Computed values

- Ga4Al2PSb4As in P1: HSE06 calculated density 4.866 g/cm^3, nearest-neighbor distance averaged over all atoms 2.493 Å, cell parameter a 7.264 Å, unit cell dimension b 7.265 Å, cell parameter along the c axis 8.072 Å, average bond length from As to its 4 closest atoms 2.481 Å
- Heusler MgNi₂Sb, Mn_{Ni}, 1 in 16: SevenNet-l3i5 (machine-learned potential) substitution energy 0.44 eV
- Sn2PtS5Se, neutral Sn vacancy (next to 5 S and 1 Se) in a sheet, 27-atom cell: EV93 (remark: doubtful) ionization potential 5.84 eV
- FeNi₂ in #189, Au_{Fe} (site 1 of 2), 1 in 9: HSE06 (remark: doubtful: the cells may be in different spin or electronic states, so their differences needn't come from the stated change) density of states within about 0.4 eV of the Fermi energy 0.293 states/eV per atom, spin polarisation in the vicinity of the Fermi level -21.97 %, net spin magnetic moment per cell 41.81 μB, maximum site-projected spin moment 3.411 μB
- LaNbO4 in I41/a, Re substituting for Nb, 1 in 8: r2SCAN+rVV10 substitution energy 5.66 eV
- LaNiBi in #194, Cd_{Bi}, 1 in 12: rMS-RPBEl (remark: doubtful: it includes the strain energy of another functional's geometry) substitution energy 1.75 eV
- (101̄0)-oriented HfCu₂Al surface in #194, 7.2 Å film: PBEsol surface energy 2.47 J/m2
- Sc6Ga2N in Fm-3m, Zn substituting for Ga, 1 in 8: r2SCAN+SOC density of states within about 0.4 eV of the Fermi energy 0.835 states/eV per atom
- Sc₂ZrZn, (110)-cut slab, about 9 Å thick (on the ordered crystal's own axes), with Y for the outermost Sc: PBEsol nearest-neighbor distance averaged over all atoms 2.865 Å, vertical height h between the lowest and highest atoms 7.398 Å, nearest-neighbor distance between a substituted site and the rest of the film 2.940 Å
- Ta₂NbW₃C₆ in #8, Hf_{W} (site 2 of 3), 1 in 6: LDA density of states within about 0.4 eV of the Fermi energy 0.548 states/eV per atom
- PtBr₂I₂ in #12, Te_{Br}, 1 in 10: LDA net spin magnetic moment per cell 1.039 μB, maximum site-projected spin moment 0.355 μB
- HfTi3C2As2 in P3m1, (11-20) surface, 6.4 Å film: PET-MAD-S 1.6 (machine-learned potential) surface energy 2.41 J/m2